SrCaH4 (Pmc21), (010) slab, 6.9 Å thick film / PBEsol / EA 1.21 eV
epsilon-molybdenum trioxide, free-standing 2D crystal, layer count 2 / WC / EA 6.80 eV [experimental value: MoO3 (Pnma): electron affinity 6.4 eV]